Formula; Space group; Case; Method; Remark; ΔEf [eV]
NiBiAsO5; P-1, triclinic; neutral Ni_As, 32-atom supercell, elemental reference states; HSE06; -; 5.33
FrLiHgS2; I-4m2; neutral Li vacancy, 25-atom cell, from the pure elements; r2SCAN-L; -; 2.91
BaScIrO6; P312, trigonal; neutral Sc_i, 27-atom supercell, elemental reference states; HSE06; doubtful: it includes the strain energy of another functional's geometry; -11.18
MoPt9Cu2; P4/mmm, tetragonal; neutral V_Pt (site 3 of 4), 48-atom supercell, elemental reference states; r2SCAN; -; 1.51